OFR2 gives C2H10N2OSe3W in P21/c, #14 (at the lattice parameters of C2H10N2OS3W) a calculated band gap of 2.0 eV.
MACE-MPA-0 (machine-learned potential) predicts that Mn2IrO4 in P2/m has a volume of 12 Å³ per atom.
r²SCAN+D4 gives LiGaSe2 in P-4m2 a mean electron mass of 0.19 electron masses.
r2SCAN meta-GGA gives Sr4In2P in I41/amd a volume of 38 Å³ per atom.
DFT (PBEsol) gives V2MoSn in Ama2 (+1.5% biaxial strain in the (010) plane) an energy relative to the unstrained cell of 6.243 meV/atom and a mean in-plane stress, positive in tension of 4.364 GPa.
HSE06 hybrid DFT predicts that NbAl4 in I4/m has a volume of 16 Å³ per atom.
r2SCAN meta-GGA gives ordered PbS0.4Se0.4Te0.2 in C2/m, #12 a calculated band gap of 0.7 eV.
DFT (PBEsol) predicts that SrLu2HfO6 in R-3 has an elastic Debye temperature of 384.6 K.
mBJ gives O8 Si1 Y4 in C2/m, #12 (at 6 gigapascals) (remark: doubtful) a hole mass (harmonic mean over directions) of 6.293 m_e.
DFT (PBEsol) predicts that Al2 Ir1 Mg4 Pt1 in P-6m2, #187 (-1% biaxial strain parallel to (0001)) has a volume of 17 Å³ per atom.
DFT (PBEsol) predicts that Pt1 Ru1 Ta2 in Cmmm, #65 (at the lattice parameters of V2RuPt) has a density of states within about 0.4 eV of the Fermi level of 0.566 states/eV per atom.
rev-vdW-DF2 predicts that Re1 Se1 Te3 W1 in P3m1, #156 (remark: doubtful) has a lattice constant c of 27.43 Å.
PET-OMat-S (machine-learned potential) gives Ba1 Rb2 Se4 Sn2 in C2/m, #12 an energy of formation of -1.1 eV per atom.
DFT (PBEsol) predicts that TlAlW2O8 in P-3m1 has a shear modulus (Hill average) of 26.50 GPa, a Young's modulus (Hill average) of 65.93 GPa, an elastic constant C11 of 129.2 GPa, an elastic constant C12 of 56.66 GPa and an elastic constant C13 of 17.74 GPa.
DFT-LDA predicts that Mg5 Zr3 in I4/mmm, #139 ((001) biaxial strain, ε_∥ = -4.5%, ε_⊥ = 0) has a calculated band gap of 0.0 eV.
SOGGA11 predicts that Cu6 Mn1 Ni5 in Immm, #71 has a density of states within about 0.4 eV of the Fermi level of 1.088 states/eV per atom, a spin polarisation near the Fermi level of -12.03 % and a largest spin moment on one atom of 3.326 μB.